When NaAg₃O₂ in Ibam, no. 72 is calculated with r2SCAN, harmonic, the square root of the one-axis MSD of silver atoms at 298 K calculated with the r²SCAN functional is 0.1322 Å.
When LaAgOTe in P4/nmm, no. 129 (element: Ag) is calculated with r2SCAN, harmonic, the square root of the one-axis MSD of silver atoms at 298 K calculated with the r²SCAN functional is 0.140 Å.